{"compound": "NH3-aided aqueous reaction of water with the SiGe model cluster GeH(OH)2-SiH3 that breaks the Ge–Si bond", "system": "plus 3 explicit H2O, etchant conc. 1 M, proceeding associatively", "method": "ωB97M-V/C-PCM//B3LYP-D4", "remark": "this method missed its lab check; ωB97M-V's barriers for Ge and SiGe are far above those from measured etch rates", "overall free-energy barrier ΔG‡ (25 °C, largest climb from the reactants or any earlier minimum) [kJ/mol]": 119.1, "log10 of the Eyring rate constant per bond (s⁻¹) at 25 °C and 1 M etchant": -8.1}
{"compound": "breaking of the Si-O bond in a cluster model of SiO2, Si(OH)2F-OSiH3, on reaction with HF in the aqueous phase", "system": "plus 6 explicit H2O, etchant conc. 1 M, proceeding associatively", "method": "ωB97M-V/SMD//B3LYP-D4", "remark": "this method missed its lab check", "overall free-energy barrier ΔG‡ (25 °C, largest climb from the reactants or any earlier minimum) [kJ/mol]": 33.9, "log10 of the Eyring rate constant per bond (s⁻¹) at 25 °C and 1 M etchant": 6.9, "decimal logarithm of the second-order Eyring rate coefficient per bond in dm³ mol⁻¹ s⁻¹ at 25 °C and infinite dilution": 6.9}
{"compound": "oxidative attack of HO2⁻ on the Si–Si bond of the SiH2(SiH3)–SiH3 cluster model of Si in water", "system": "no further explicit waters, etchant at 1 mol/L, an alternative to the lowest path found, multistep oxidation", "method": "LC-ωPBE-D3(BJ)/SMD//B3LYP-D4", "remark": "this method missed its lab check; rough, as a constrained structure stands in for a saddle; with so few waters the barrier may be far off", "overall free-energy barrier ΔG‡ (25 °C, largest climb from the reactants or any earlier minimum) [kJ/mol]": 50.4}
{"compound": "aqueous cleavage of the Si-O bond of Si(CH3)2-O in the ring Si(CH3)2O(SiH2O)3 (a cluster model of a low-k organosilicate) by water", "system": "3 additional explicit water molecules, pure water, direct pathway without an adduct", "method": "ωB97M-V/SMD//B3LYP-D4", "remark": "this method missed its lab check", "overall free-energy barrier ΔG‡ (25 °C, largest climb from the reactants or any earlier minimum) [kJ/mol]": 130.7, "decadic logarithm of the Eyring–Polanyi rate per bond in s⁻¹ at 25 °C in neat water": -10.1}
{"compound": "the aqueous cleavage of the Si-H bond of SiH(GeH3)(OH)-H (a cluster model of SiGe) by HF2⁻", "system": "3 further explicit waters, etchant at 1 mol/L, associative path", "method": "LC-ωPBE-D3(BJ)/SMD//B3LYP-D4", "remark": "this method missed its lab check", "overall free-energy barrier ΔG‡ (25 °C, largest climb from the reactants or any earlier minimum) [kJ/mol]": 63.0, "log10 of the Eyring rate constant per bond (s⁻¹) at 25 °C and 1 M etchant": 1.8}
{"compound": "aqueous cleavage of the Si-O bond of Si(OH)3-OB(OH)3⁻ (a cluster model of borosilicate glass) by HF2⁻ with NH4⁺", "system": "3 extra explicit H2O, [preassociated etchant] = 1 M, associative mechanism", "method": "ωB97M-V/C-PCM//B3LYP-D4", "remark": "this method missed its lab check", "overall free-energy barrier ΔG‡ (25 °C, largest climb from the reactants or any earlier minimum) [kJ/mol]": 42.0, "log10 of the Eyring rate constant per bond (s⁻¹) at 25 °C and 1 M preassociated etchant": 5.4}
{"compound": "aqueous Ge-O scission with F⁻ as the etching species (Ge(OH)3-OGe(OH)3 cluster for GeO2)", "system": "plus 2 explicit H2O, etchant conc. 1 M, proceeding associatively", "method": "ωB97M-V/SMD//B3LYP-D4", "remark": "this method missed its lab check", "overall free-energy barrier ΔG‡ (25 °C, largest climb from the reactants or any earlier minimum) [kJ/mol]": 57.6, "log10 of the Eyring rate constant per bond (s⁻¹) at 25 °C and 1 M etchant": 2.7, "decimal logarithm of the second-order Eyring rate coefficient per bond in dm³ mol⁻¹ s⁻¹ at 25 °C and infinite dilution": 6.2}
{"compound": "rupture of the silicon–silicon bond in a Si(SiH3)2F-SiH3 cluster representing silicon by HF together with H3O⁺ in aqueous medium", "system": "3 extra explicit H2O, [preassociated etchant] = 1 M, associative mechanism", "method": "ωB97M-V/C-PCM//B3LYP-D4", "remark": "this method missed its lab check", "overall free-energy barrier ΔG‡ (25 °C, largest climb from the reactants or any earlier minimum) [kJ/mol]": 152.7, "log10 of the Eyring rate constant per bond (s⁻¹) at 25 °C and 1 M preassociated etchant": -14.0}
{"compound": "Si-C scission in SiF3-C6H5 by H3O⁺-mediated hydrolysis in water, modelling a low-k film before or after plasma exposure", "system": "plus 3 explicit H2O, etchant conc. 1 M, proceeding associatively", "method": "r2SCAN-D4/SMD//B3LYP-D4", "remark": "this method missed its lab check; probably too high, as the hydronium must stay beside the bond", "overall free-energy barrier ΔG‡ (25 °C, largest climb from the reactants or any earlier minimum) [kJ/mol]": 125.7, "log10 of the Eyring rate constant per bond (s⁻¹) at 25 °C and 1 M etchant": -9.2}
{"compound": "the aqueous cleavage of the Si-Ge bond of SiH(GeH3)(OH)-GeH3 (a cluster model of SiGe) by HF with H3O⁺", "system": "3 further explicit waters, etchant at 1 mol/L, its parts already together, an alternative to the lowest path found, associative path", "method": "PBE0-D3(BJ)/SMD//B3LYP-D4", "remark": "this method missed its lab check; ωB97M-V's barriers for Ge and SiGe are far above those from measured etch rates", "overall free-energy barrier ΔG‡ (25 °C, largest climb from the reactants or any earlier minimum) [kJ/mol]": 98.1}
{"compound": "the aqueous cleavage of the Si-O bond of SiF3-OSiH3 (a cluster model of SiO2) by HF2⁻", "system": "no further explicit waters, etchant at 1 mol/L, associative path", "method": "ωB97M-V/SMD//B3LYP-D4", "remark": "this method missed its lab check; with so few waters the barrier may be far off", "overall free-energy barrier ΔG‡ (25 °C, largest climb from the reactants or any earlier minimum) [kJ/mol]": 60.7, "log10 of the Eyring rate constant per bond (s⁻¹) at 25 °C and 1 M etchant": 2.2, "decimal logarithm of the second-order Eyring rate coefficient per bond in dm³ mol⁻¹ s⁻¹ at 25 °C and infinite dilution": 8.0}
{"compound": "aqueous Ta-O scission with F⁻ as the etching species (TaO(OH)2-OTaO(OH)2 cluster for Ta2O5)", "system": "with 6 extra explicit water molecules and 1 M etchant, route where the new group first attaches to the metal", "method": "ωB97M-V/C-PCM//B3LYP-D4", "remark": "this method missed its lab check; the metal has fewer neighbors than in many solids, so may react far more easily than its film; the metal may hold too few waters; ωB97M-V's barriers on metals are below measured ones; forms with a further bridge, which can be much lower, were left out", "overall free-energy barrier ΔG‡ (25 °C, largest climb from the reactants or any earlier minimum) [kJ/mol]": 67.3, "log10 of the Eyring rate constant per bond (s⁻¹) at 25 °C and 1 M etchant": 1.0}
{"compound": "aqueous Ge-Si scission with F⁻ as the etching species (Ge(OH)F2-SiH3 cluster for SiGe)", "system": "plus 3 explicit H2O, etchant conc. 1 M, proceeding associatively", "method": "ωB97M-V/SMD//B3LYP-D4", "remark": "this method missed its lab check; ωB97M-V's barriers for Ge and SiGe are far above those from measured etch rates", "overall free-energy barrier ΔG‡ (25 °C, largest climb from the reactants or any earlier minimum) [kJ/mol]": 154.7, "log10 of the Eyring rate constant per bond (s⁻¹) at 25 °C and 1 M etchant": -14.3, "decimal logarithm of the second-order Eyring rate coefficient per bond in dm³ mol⁻¹ s⁻¹ at 25 °C and infinite dilution": -13.6}
{"compound": "Si-H bond of Si(OSiH3)2(SiH3)-H, a cluster model of silicon's native oxide, cleaved in water by HF2⁻ with NH4⁺", "system": "3 extra explicit H2O, [preassociated etchant] = 1 M, associative mechanism", "method": "ωB97M-V/C-PCM//B3LYP-D4", "remark": "this method missed its lab check", "overall free-energy barrier ΔG‡ (25 °C, largest climb from the reactants or any earlier minimum) [kJ/mol]": 69.0, "log10 of the Eyring rate constant per bond (s⁻¹) at 25 °C and 1 M preassociated etchant": 0.7}
{"compound": "aqueous-phase reaction of H3PO4 with the cyclic silicon nitride cluster Si(NH2)2NH(SiH2NH)3 that breaks the Si–N bond of Si(NH2)2-NH", "system": "plus 3 explicit H2O, etchant conc. 1 M, proceeding associatively", "method": "PBE0-D3(BJ)/SMD//B3LYP-D4", "remark": "this method missed its lab check; ωB97M-V's Si-N barriers are far below those from measured etch rates", "overall free-energy barrier ΔG‡ (25 °C, largest climb from the reactants or any earlier minimum) [kJ/mol]": 36.3, "log10 of the Eyring rate constant per bond (s⁻¹) at 25 °C and 1 M etchant": 6.4}
{"compound": "Si-O bond breaking by HF2⁻ in the water-solvated Si(CH3)(OH)2-OSiH3 cluster model of a low-permittivity organosilicate", "system": "plus 6 explicit H2O, etchant conc. 1 M, proceeding associatively", "method": "r2SCAN-D4/SMD//B3LYP-D4", "remark": "this method missed its lab check", "overall free-energy barrier ΔG‡ (25 °C, largest climb from the reactants or any earlier minimum) [kJ/mol]": 58.2, "log10 of the Eyring rate constant per bond (s⁻¹) at 25 °C and 1 M etchant": 2.6}